Computed values

1. hexagonal ZrAgSn [P-62m]: hybrid DFT (HSE06) (remark: without LO-TO splitting) ω_max(Γ) 180 cm⁻¹
2. TiPd2O6 [P-31m]: vdW-DF (remark: without LO-TO splitting) ω_max(Γ) 643 cm⁻¹